Computed values

* VTa2SiC4 (space group P3m1): PET-OMat-S (machine-learned potential) bulk modulus 192 GPa
* Au4Cd3Sr (space group P3m1): PET-OMAD-S (machine-learned potential) bulk modulus 60 GPa
* HgZn3Se2Te2 (space group Amm2): Stillinger-Weber (force field) bulk modulus 63 GPa
* Sc2S2Se (space group R-3m): PET-OMat-S+D3(BJ) (machine-learned potential) bulk modulus 42 GPa
* Ti2Mn2CSi2 (space group I4/mmm), cell parameters taken from Mn2Zr2CSi2: DFT (r2SCAN) (remark: doubtful) bulk modulus 107 GPa
* FeLuSi (space group P-62m): DFT (r2SCAN) (remark: doubtful) bulk modulus 104 GPa
* Cu2AuGeTe4 (space group I-42m): PET-MAD-S 1.6 (machine-learned potential) bulk modulus 56 GPa
* CoIrLaSi2 (space group I-4m2): MACE-MPA-0 (machine-learned potential) bulk modulus 128 GPa
* SnPtCd (space group F-43m): DFT (r2SCAN) bulk modulus 106 GPa
* Mo2TaSi2C5 (space group P3m1): SevenNet-l3i5 (machine-learned potential) bulk modulus 204 GPa
* InGaY2N4 (space group Cmmm): PET-OMAD-S (machine-learned potential) bulk modulus 138 GPa
* Hg2Zn2SSe3 (space group P3m1): Stillinger-Weber (force field) bulk modulus 64 GPa